Crystal & Symmetry & Theory & Density [g/cm³] & Mean distance to the nearest neighbour [Å] & Lattice constant a [Å] & Lattice constant b [Å] & Lattice constant c [Å] & Mean distance from Nb to its 8 nearest neighbours [Å] \\
\hline
ordered Ta₂.₅Nb₀.₅S₂ & Cmmm, orthorhombic & r2SCAN+D3(BJ) & 10.90 & 2.569 & 4.679 & 15.67 & 4.679 & 2.794 \\